Simulation summary

| Crystal | System | Theory | Remark | Result |
|---|---|---|---|---|
| Cu_4/α-cristobalite SiO2(101) with 4.9 single Si–OH groups per nm² | lowest form found, unreacted with the surface | HSE06+D3(BJ)//r²SCAN+rVV10 | the same calculation in r2SCAN+rVV10 missed its lab check; the intact adatom is only metastable; the flat form isn't level | binding energy per atom against isolated adatoms (positive if bound) 1.26 eV |
| a 4-atom Bi cluster on Si(111), with one CH3 on each top Si atom | lowest form found, unreacted with the surface | HSE06+D3(BJ)//r²SCAN+rVV10 | the same calculation in r2SCAN+rVV10 missed its lab check | binding energy per atom against isolated adatoms (positive if bound) 1.98 eV; binding energy per atom against free atoms (positive if bound) 2.22 eV; energy to split into adsorbed clusters of 2 and 2 atoms 3.40 eV |
| Mo_4 adsorbed on pristine β-Si3N4(0001) | lowest form found, unreacted with the surface | r²SCAN+rVV10 | this method missed its lab check; an atom lies within the surface; the intact adatom is only metastable; the surface is metastable, as it has a lower form | binding energy per atom against isolated adatoms (positive if bound) -0.11 eV |
| In_4/θ-TaN(0001) with 1 ML NH occupying the next N sites | lowest form found, unreacted with the surface | GGA-PBEsol | the same calculation in r2SCAN+rVV10 missed its lab check; an idealized termination | binding energy per atom against isolated adatoms (positive if bound) -0.21 eV; energy to detach one atom as an isolated adatom -0.35 eV; binding energy per atom against free atoms (positive if bound) 1.80 eV; energy to split into adsorbed clusters of 2 and 2 atoms -0.38 eV |